{"formula": "HfCoCuAl", "sg": "Pmm2", "case": "on the lattice of TiCoCuAl", "xc": "r²SCAN", "density of states within about 0.2 eV of the Fermi level [states/eV per atom]": 0.561, "mean Fermi velocity [10⁵ m/s]": 4.338}
{"formula": "Hg2MoO4", "sg": "I4/mmm", "case": "on the lattice of Hg2CrO4", "xc": "PW91", "density of states within about 0.2 eV of the Fermi level [states/eV per atom]": 0.331}